LaMgGa2Al [I-4m2] / LDA / electronic density of states near the Fermi level (within about 0.2 eV) 0.473 states/eV per atom
Zr3SeS5 [R3], +1% biaxial strain in the (0001) plane, other dimensions held / HSE06+D3 / wavenumber of the lowest-lying optical phonon at the Brillouin zone centre (negative if imaginary) 65.06 1/cm